DFT results

DFT (r2SCAN) predicts that Sr2Rh3IrSb4 [P-4m2] has a Bader partial charge averaged over Sr sites of 1.42 e, a Bader partial charge averaged over Rh sites of -0.79 e, a Bader partial charge averaged over Ir sites of -0.95 e and a Bader partial charge averaged over Sb sites of 0.13 e.